DFT results

With r²SCAN+D3(BJ), we obtain for CTe2 (space group Cmce, no. 64) a volume of 34.2 Å³/atom.

Calculations on Pb3Mg3SSe5 (space group P3m1, no. 156) with r²SCAN yield a volume of 24.4 Å³/atom.

With r²SCAN, we obtain for Sr4CuAuAs2 (space group P4/mmm) (P4/mmm order with 67% unlike pairs) an energy relative to the P4/mmm order with 100% unlike pairs of 79.58 meV/atom.

With HSE06+D3, we obtain for Li2TeCl6 (space group P-31m, no. 162) (under uniaxial strain of +4.5% in the [1-100] direction, other dimensions fixed) a theoretical smallest direct gap of 3.520 eV, an energy relative to the unstrained cell of 5.056 meV/atom and a uniaxial stress, positive in tension of 1.512 GPa.

Calculations on ZrAlGe (space group Cmcm, no. 63) with vdW-DF-cx (remark: doubtful: it includes the strain energy of another functional's geometry) yield a formation energy of -0.59 eV/atom.

With PET-MAD-S 1.6 (machine-learned potential), we obtain for Nb5Mo3 (space group P4/mmm, no. 123) an elastic constant C44 of 39.45 GPa, a Poisson's ratio (Hill average) of 0.328, a longitudinal speed of sound in a polycrystal of 4.785 km/s, a transverse speed of sound in a polycrystal of 2.422 km/s and an elastic Debye temperature of 312.8 K.

Calculations on NbAs (space group Pnma) (on the lattice of MoAs) with GGA-PBEsol yield a reflectance at 589 nm of 46.93 %, a refractive index at 589 nm of 3.627, a refractive index at 193 nm of 2.211 and an extinction coefficient at 193 nm of 2.601.

Calculations on CeNF (space group R-3m) (on the lattice of ThNF) with GGA-PBEsol yield an elastic Debye temperature of 344.7 K.

Calculations on RbNiO6I (space group P312) with r²SCAN (remark: doubtful: two programs disagree under PBEsol) yield a reflectance at 589 nm of 29.64 %, an extinction coefficient at 589 nm of 0.973 and a refractive index at 193 nm of 1.253.

With MACE-MPA-0 (machine-learned potential), we obtain for SrNbAsO2 (space group P4/mmm, no. 123) a shear modulus (Hill average) of 51.09 GPa, a Young's modulus (Hill average) of 134.4 GPa, an elastic constant C11 of 245.2 GPa, an elastic constant C12 of 120.5 GPa, an elastic constant C13 of 45.73 GPa and an elastic constant C33 of 202.8 GPa.

Calculations on ZnSiO3 (space group R32) with SevenNet-l3i5 (machine-learned potential) yield a lowest optical phonon at the zone centre (negative if imaginary) of 70.87 cm⁻¹.

With GGA-PBEsol, we obtain for BaPrAlO4 (space group Cmcm, no. 63) a volume of 13.2 Å³/atom.